DFT results

With MS1, we obtain for the (010) surface of TiCoP (Pnma) (7.0 Å film) a DOS within ~0.2 eV of EF of 0.790 states/eV per atom.